Calculated properties

## Ge(111) with a single hydrogen atom chemisorbed on each first-layer germanium atom, etch step (*Ge)SiH2(OH) + H2O(g) → *GeH + SiH2(OH)2(g) (H2O breaking the last Si-Ge back bond), A_cell = 1.25 nm²
r2SCAN+rVV10 results
final-state length of the newly formed Ge–H bond: 1.54 Å